Calculated properties

Calculations on the band of the O-H stretch of OH bonded to three Ti (one mode per cell) at the reacting site before the step O-H* + SiMe3(NMe2) → O-SiMe3* + HNMe2 on TiN(111), with a full layer of O in the places of the next N, and H on one O in three (0.9 nm² cell) with rev-vdW-DF2 (remark: an idealized termination) yield a mean length of the stretching bonds of 0.974 Å.
Calculations on the band of the antisymmetric N-H stretch of NH2 bonded to two Hf (one mode per cell) at the reacting site before the step N-H* + SiMe3(NMe2) → N-SiMe3* + HNMe2 on amine-functionalized monoclinic HfO2(001) (3.8 bridging NH2 per nm², 3.8 bridging OH per nm²) (simulation cell of 1.1 nm²) with r²SCAN+rVV10 yield a mean length of the stretching bonds of 1.014 Å and a Cartesian force constant between the bond's two atoms (along the bond) of 40.9 eV/Å².
With PBEsol, we obtain for the band of the Si-O stretch of OH bonded to Si (the higher in wavenumber of 2 such; one mode per cell) at the reacting site before the step Zn-O-H* + Hf(NMe2)4 → Zn-O-Hf(NMe2)3* + HNMe2 (earlier: ZnMe2 binds at O-H and loses Me as CH4, then H2O replaces the grafted group's Me with OH, releasing CH4) on low-cristobalite SiO2(101) (single-silanol coverage: 4.9 nm⁻²) (simulation cell of 1.6 nm²) a mean length of the stretching bonds of 1.616 Å.
With rev-vdW-DF2, we obtain for the band of the C-C stretch of CH bonded to two C and Mo (mixed with the bend of CH bonded to two C and two Mo; the highest in wavenumber of 3 such; 2 modes per cell) at the reacting site after the step aniline → NHPh* + H* (aniline dissociates at a bond to H) on clean Mo(110) (simulation cell of 1.1 nm²) (remark: the product may have lower forms) a mean length of the stretching bonds of 1.451 Å.